hexagonal BaAu2 (P6/mmm) by HSE12s => computed VBM–CBM gap 0.00 eV
Zn2GeTe4 (I-42m) by HSE06 hybrid DFT => computed VBM–CBM gap 1.23 eV
cubic UPtCu4 (F-43m) by optB86b-vdW (remark: doubtful: the gap is so narrow that the bands may be crossed or inverted) => computed VBM–CBM gap 0.09 eV
MnPd2Pt9 (P4/mmm) by HSE03 => computed VBM–CBM gap 0.00 eV
ε-MoO3, applied [100]–[010] shear of +1.5% by B1WC => computed VBM–CBM gap 3.17 eV [experimental value: unstrained MoO3 (orthorhombic layer structure, Pbnm, Pnma): band gap 3.05 eV (298 K)]
orthorhombic KPbBr3 (Pnma) by DFT (PBEsol) => computed VBM–CBM gap 3.25 eV
C2N4O4S3 (C2/c), at 4.5 GPa by rVV10 => computed VBM–CBM gap 1.30 eV
Co4NiPt4Cu (Cm), at 4.5 GPa by HSE12s => computed VBM–CBM gap 0.00 eV
monoclinic ordered PbCd0.5Zn0.5Se2 (Pm), 0.5 GPa by HSE06 hybrid DFT => computed VBM–CBM gap 1.83 eV
rhombohedral La4PTe3 (R-3m) by HSE06 hybrid DFT => computed VBM–CBM gap 0.00 eV
tetragonal Cu2ZnTiS4 (I-4) by r2SCAN meta-GGA => computed VBM–CBM gap 0.88 eV
tetragonal Co5Al4Si (P4/mmm) by r2SCAN meta-GGA => computed VBM–CBM gap 0.00 eV
CTe2 (Pbcn) by DD-PBE0 => computed VBM–CBM gap 1.87 eV
monoclinic Na2AuBi3ZrS8 (C2/m) by HLE17 => computed VBM–CBM gap 1.10 eV
tetragonal W2B (I4/mcm), uniaxially strained by -0.75% along [001] by HSE06 hybrid DFT => computed VBM–CBM gap 0.00 eV [experimental value: unstrained W2B (I4/mcm): band gap 0 eV (a metal, no gap)]
Ir5Ni3 (I-4m2), -0.8% biaxial strain in the (001) plane by HISS+SOC => computed VBM–CBM gap 0.00 eV
orthorhombic CuCd2ScTe4 (Aem2) by MGGAC => computed VBM–CBM gap 1.52 eV
triclinic C4H16B5NO11 (P1), biaxially strained by +1.5% in the (001) plane, cell otherwise fixed by HSE06+D3 => computed VBM–CBM gap 7.21 eV
monoclinic C4H7I2NS2 (Cc), 10 GPa by PBEsol+D3 => computed VBM–CBM gap 1.83 eV
orthorhombic BeMg2SeTe2 (Imm2), biaxially strained by +2.4% in the (010) plane by HSE06 hybrid DFT => computed VBM–CBM gap 2.69 eV
CoPt2Ni8 (C2/m), +1% biaxial strain in the (010) plane, other dimensions held by HISS => computed VBM–CBM gap 0.00 eV
La5Y3Sb8 (R-3m), +2.25% biaxial strain in the (0001) plane by DFT (PBEsol) => computed VBM–CBM gap 0.00 eV
monoclinic C7H5As (Pc) by HISS+SOC => computed VBM–CBM gap 3.09 eV
cubic PbHg3S4 (P-43m) by HISS => computed VBM–CBM gap 1.41 eV